Task: estimate the r²SCAN+rVV10 result for a 3-atom ruthenium cluster supported on bare β-Si$_{3}$N$_{4}$(0001) (lowest heaped or upright form) (remark: an atom lies within the surface; the surface is metastable, as it has a lower form).
Answer: min. d(Ru–Ru), intracluster 2.33 Å, minimum distance to surface N atoms 1.98 Å, cluster charge by Bader (QTAIM) partitioning 1.06 e, cluster net spin magnetic moment from Hirshfeld analysis 3.6 Bohr magnetons and adhesion energy relative to the free cluster frozen in its supported geometry (positive = bound) 9.21 eV

Q: What does r²SCAN+rVV10 give for a 4-atom Ru cluster on the bare MgO(100) surface (lowest flat-lying form)?
A: The min. d(Ru–Ru), intracluster is 2.30 Å, the minimum distance to surface O atoms is 2.15 Å, the cluster charge by Bader (QTAIM) partitioning is -0.57 e, the cluster net spin magnetic moment from Hirshfeld analysis is 5.6 Bohr magnetons and the adhesion energy relative to the free cluster frozen in its supported geometry (positive = bound) is 3.28 eV.

Task: estimate the r²SCAN+rVV10 result for ruthenium cluster containing 5 atoms, supported on platinum(111) (lowest flat-lying form).
Answer: min. d(Ru–Ru), intracluster 2.48 Å, minimum distance to surface Pt atoms 2.55 Å, cluster charge by Bader (QTAIM) partitioning 1.30 e, cluster net spin magnetic moment from Hirshfeld analysis 0.0 Bohr magnetons and adhesion energy relative to the free cluster frozen in its supported geometry (positive = bound) 14.21 eV

Q: What does DFT (PBEsol) give for a 3-atom ruthenium cluster supported on bare β-Mo$_{2}$N(001) (lowest heaped or upright form) (remark: the heaped form may be barely stable, or a saddle)?
A: The min. d(Ru–Ru), intracluster is 2.29 Å, the minimum distance to surface N atoms is 1.98 Å, the cluster charge by Bader (QTAIM) partitioning is -0.59 e, the cluster net spin magnetic moment from Hirshfeld analysis is 1.5 Bohr magnetons and the adhesion energy relative to the free cluster frozen in its supported geometry (positive = bound) is 8.36 eV.

Task: estimate the r²SCAN+rVV10 result for a 3-atom Ru cluster on hydroxylated α-Al$_{2}$O$_{3}$(0001), with 15.3 bridging OH per nm² (lowest heaped or upright form).
Answer: min. d(Ru–Ru), intracluster 2.30 Å, minimum distance to surface O atoms 2.23 Å, cluster charge by Bader (QTAIM) partitioning -0.04 e, cluster net spin magnetic moment from Hirshfeld analysis 7.7 Bohr magnetons and adhesion energy relative to the free cluster frozen in its supported geometry (positive = bound) 1.93 eV

Task: estimate the r²SCAN+rVV10 result for a 3-atom Ru cluster on bare GaN(10-10) (lowest heaped or upright form).
Answer: min. d(Ru–Ru), intracluster 2.28 Å, minimum distance to surface N atoms 2.09 Å, cluster charge by Bader (QTAIM) partitioning 0.32 e, cluster net spin magnetic moment from Hirshfeld analysis 5.9 Bohr magnetons and adhesion energy relative to the free cluster frozen in its supported geometry (positive = bound) 5.30 eV

Q: What does r²SCAN+rVV10 give for ruthenium cluster containing 5 atoms, supported on silver(111) (lowest heaped or upright form) (remark: its magnetic state differs between methods)?
A: The min. d(Ru–Ru), intracluster is 2.38 Å, the minimum distance to surface Ag atoms is 2.70 Å, the cluster charge by Bader (QTAIM) partitioning is 0.27 e, the cluster net spin magnetic moment from Hirshfeld analysis is 8.7 Bohr magnetons and the adhesion energy relative to the free cluster frozen in its supported geometry (positive = bound) is 7.28 eV.

Task: estimate the r²SCAN+rVV10 result for ruthenium cluster containing 2 atoms, supported on copper(100) (lowest flat-lying form).
Answer: min. d(Ru–Ru), intracluster 2.34 Å, minimum distance to surface Cu atoms 2.50 Å, cluster charge by Bader (QTAIM) partitioning -0.08 e, cluster net spin magnetic moment from Hirshfeld analysis 4.2 Bohr magnetons and adhesion energy relative to the free cluster frozen in its supported geometry (positive = bound) 6.31 eV

Task: estimate the r²SCAN+rVV10 result for Ru ad-cluster of 3 atoms on Si(110) with full H termination, one H to each top Si atom (lowest form found, including any reaction with the surface) (remark: it reacts with the surface, and a lower structure may well be missing).
Answer: min. d(Ru–Ru), intracluster 2.77 Å, minimum distance to surface H atoms 1.57 Å, cluster net spin magnetic moment from Hirshfeld analysis 0.0 Bohr magnetons and adhesion energy relative to the free cluster frozen in its supported geometry (positive = bound) 12.38 eV

Task: estimate the r²SCAN+rVV10 result for graphene-supported Ru_5 cluster (lowest flat-lying form).
Answer: min. d(Ru–Ru), intracluster 2.28 Å, minimum distance to surface C atoms 2.13 Å, cluster charge by Bader (QTAIM) partitioning 0.99 e, cluster net spin magnetic moment from Hirshfeld analysis 2.1 Bohr magnetons and adhesion energy relative to the free cluster frozen in its supported geometry (positive = bound) 2.63 eV

Task: estimate the r²SCAN+rVV10 result for a 3-atom cluster of ruthenium on an α-cristobalite SiO$_{2}$(101) slab terminated with 4.9 single silanols nm⁻² (lowest flat-lying form) (remark: the flat form isn't level).
Answer: min. d(Ru–Ru), intracluster 2.31 Å, minimum distance to surface O atoms 2.14 Å, cluster charge by Bader (QTAIM) partitioning 0.24 e, cluster net spin magnetic moment from Hirshfeld analysis 5.9 Bohr magnetons and adhesion energy relative to the free cluster frozen in its supported geometry (positive = bound) 1.36 eV

Task: estimate the DFT (PBEsol) result for a 4-atom Ru cluster on Rh(111) (lowest flat-lying form).
Answer: min. d(Ru–Ru), intracluster 2.31 Å, minimum distance to surface Rh atoms 2.45 Å, cluster charge by Bader (QTAIM) partitioning 0.45 e, cluster net spin magnetic moment from Hirshfeld analysis 0.0 Bohr magnetons and adhesion energy relative to the free cluster frozen in its supported geometry (positive = bound) 11.45 eV

Q: What does r²SCAN+rVV10 give for Ru_5 cluster on 1L-WSe$_{2}$ (lowest heaped or upright form)?
A: The min. d(Ru–Ru), intracluster is 2.27 Å, the minimum distance to surface Se atoms is 2.33 Å, the cluster charge by Bader (QTAIM) partitioning is 0.37 e, the cluster net spin magnetic moment from Hirshfeld analysis is 1.9 Bohr magnetons and the adhesion energy relative to the free cluster frozen in its supported geometry (positive = bound) is 4.21 eV.

Q: What does DFT (PBEsol) give for a 4-atom ruthenium nucleus on the clean distorted cubic TaN(100) surface (lowest flat-lying form) (remark: a soft, vacancy-free slab, unlike the real crystal)?
A: The min. d(Ru–Ru), intracluster is 2.39 Å, the minimum distance to surface N atoms is 2.04 Å, the cluster charge by Bader (QTAIM) partitioning is -1.13 e, the cluster net spin magnetic moment from Hirshfeld analysis is 0.0 Bohr magnetons and the adhesion energy relative to the free cluster frozen in its supported geometry (positive = bound) is 12.32 eV.

Task: estimate the DFT (PBEsol) result for a 4-atom Ru cluster on bare TiN(111), ending in Ti (lowest flat-lying form) (remark: includes a change of the slab's own moment; the slab's magnetism may be an artefact).
Answer: min. d(Ru–Ru), intracluster 2.95 Å, minimum distance to surface Ti atoms 2.31 Å, cluster charge by Bader (QTAIM) partitioning -3.81 e, cluster net spin magnetic moment from Hirshfeld analysis 0.0 Bohr magnetons and adhesion energy relative to the free cluster frozen in its supported geometry (positive = bound) 24.29 eV

Q: What does r²SCAN+rVV10 give for a 6-atom Ru cluster on the bare TiC(100) surface (lowest flat-lying form)?
A: The min. d(Ru–Ru), intracluster is 2.38 Å, the minimum distance to surface C atoms is 1.90 Å, the cluster charge by Bader (QTAIM) partitioning is -0.16 e, the cluster net spin magnetic moment from Hirshfeld analysis is 2.8 Bohr magnetons and the adhesion energy relative to the free cluster frozen in its supported geometry (positive = bound) is 16.27 eV.

Task: estimate the r²SCAN+rVV10 result for Ru_4 cluster on 1L-MoSe$_{2}$ (lowest flat-lying form) (remark: the flat form isn't level).
Answer: min. d(Ru–Ru), intracluster 2.27 Å, minimum distance to surface Se atoms 2.26 Å, cluster charge by Bader (QTAIM) partitioning 0.50 e, cluster net spin magnetic moment from Hirshfeld analysis 3.7 Bohr magnetons and adhesion energy relative to the free cluster frozen in its supported geometry (positive = bound) 4.25 eV

Task: estimate the r²SCAN+rVV10 result for a 6-atom Ru cluster on the bare TaC(100) surface (lowest heaped or upright form).
Answer: min. d(Ru–Ru), intracluster 2.45 Å, minimum distance to surface C atoms 1.95 Å, cluster charge by Bader (QTAIM) partitioning -1.08 e, cluster net spin magnetic moment from Hirshfeld analysis 4.0 Bohr magnetons and adhesion energy relative to the free cluster frozen in its supported geometry (positive = bound) 17.37 eV

Task: estimate the r²SCAN+rVV10 result for a 5-atom Ru cluster on a free monolayer of MoS2, with one top S in 16 missing (lowest flat-lying form).
Answer: min. d(Ru–Ru), intracluster 2.41 Å, minimum distance to surface S atoms 2.13 Å, cluster charge by Bader (QTAIM) partitioning 0.91 e, cluster net spin magnetic moment from Hirshfeld analysis 3.7 Bohr magnetons and adhesion energy relative to the free cluster frozen in its supported geometry (positive = bound) 9.42 eV

Task: estimate the r²SCAN+rVV10 result for ruthenium cluster containing 6 atoms, supported on tantalum(110) (lowest flat-lying form).
Answer: min. d(Ru–Ru), intracluster 2.84 Å, minimum distance to surface Ta atoms 2.41 Å, cluster charge by Bader (QTAIM) partitioning -4.99 e, cluster net spin magnetic moment from Hirshfeld analysis 0.0 Bohr magnetons and adhesion energy relative to the free cluster frozen in its supported geometry (positive = bound) 33.80 eV

Q: What does r²SCAN+rVV10 give for Ru_4 cluster on the clean α-MoO$_{3}$(010) surface (lowest flat-lying form)?
A: The min. d(Ru–Ru), intracluster is 2.40 Å, the minimum distance to surface O atoms is 1.97 Å, the cluster charge by Bader (QTAIM) partitioning is 2.60 e, the cluster net spin magnetic moment from Hirshfeld analysis is 0.0 Bohr magnetons and the adhesion energy relative to the free cluster frozen in its supported geometry (positive = bound) is 8.69 eV.

Q: What does r²SCAN+rVV10 give for a 2-atom Ru cluster on Ge(100)-(2×1), with one H on each dimer atom (lowest form found, including any reaction with the surface) (remark: may include a change of the surface itself; it reacts with the surface, and a lower structure may well be missing)?
A: The min. d(Ru–Ru), intracluster is 2.61 Å, the minimum distance to surface H atoms is 1.57 Å, the cluster charge by Bader (QTAIM) partitioning is 0.06 e, the cluster net spin magnetic moment from Hirshfeld analysis is 0.0 Bohr magnetons and the adhesion energy relative to the free cluster frozen in its supported geometry (positive = bound) is 6.89 eV.